According to r²SCAN, tetragonal ISbZn2 (I-42d, #122) has a magnetization M of 0.00 μ_B/atom.
According to r²SCAN+rVV10, cubic HfLiPtTl (F-43m, #216) has a bulk elastic modulus of 139 GPa.
According to r²SCAN, monoclinic O6SnTi2 (C2/c, #15) has a magnetization M of 0.00 μ_B/atom.
According to r²SCAN, rhombohedral N3Tb4Y (R-3m, #166) (remark: 4f moments left out) has a largest local moment of 0.25 μ_B and an energy by which FM order is favored over the best competing order of -8.5 meV per magnetic atom.